r2SCAN predicts that Si-site Ta impurity at the 30-degree Shockley partial dislocation in silicon in Fd-3m, cubic (Burgers vector 1/6⟨112⟩, line along ⟨110⟩, glide plane (111), core structure: glide set, with its core atoms paired along the line, one defect per 15.4 Å of line) (remark: not checked against measurements) has a charge transition level ε(+1/0) at the dislocation core, relative to the bulk VBM of 0.39 eV, a charge transition level ε(+1/0) in the bulk, relative to the VBM of 0.15 eV and a charge transition level ε(0/-1) in the bulk, relative to the VBM of 0.51 eV.
r2SCAN gives interstitial C at the Si core of the 90° Shockley partial in SiC in F-43m (Burgers vector 1/6⟨112⟩, line along ⟨110⟩, glide plane (111), core structure: glide set, with the double-period reconstruction, one defect per 12.3 Å of line) (remark: not checked against measurements) a charge transition level ε(+1/0) at the dislocation core, relative to the bulk VBM of 1.09 eV, a charge transition level ε(0/-1) at the dislocation core, relative to the bulk VBM of 1.54 eV, a charge transition level ε(+2/+1) in the bulk, relative to the VBM of 0.69 eV and a charge transition level ε(+1/0) in the bulk, relative to the VBM of 1.31 eV.